Calculated properties

formula	space group	case	functional	calculated VBM–CBM gap [eV]
hexagonal Co6TiGe6	P6/mmm	uniaxially strained by -2.25% along [0001]	PBEsol	0.00
tetragonal TiLa2N2Te2	I4/mmm	with the lattice vectors of La2TiN2Se2	revTPSS	0.00